DFT results

## rhombohedral InAl₃P₃Sb (R3m), (112̄0) facet, 6.1 Å thick
LDA results
E_vac − E_VBM: 5.33 eV

## rhombohedral Co₃AgCu₃ (R3m), (112̄0) facet, 6.4 Å thick
PBEsol results
net magnetic moment μ: 0.73 μB/atom

## monoclinic Rb₃BAs₂ (C2/c), (110) facet, 13.0 Å thick
r²SCAN results
surface formation energy: 0.23 J/m2

## tetragonal Ta₂Nb (I4/mmm), (100) facet, 9.8 Å thick
r²SCAN results
theoretical band gap: 0.00 eV